Computed values

We ran GGA-PBEsol on CuAgInSn (P3m1, #156) (+1% (10-10) biaxial strain) and found that its density of states within about 0.2 eV of the Fermi energy is 0.379 states/eV per atom, its mean carrier speed at the Fermi energy is 9.623 10⁵ m/s, its energy relative to the unstrained structure is 1.019 meV/atom and its average in-plane stress (σxx + σyy)/2 (tensile > 0) is 1.031 GPa.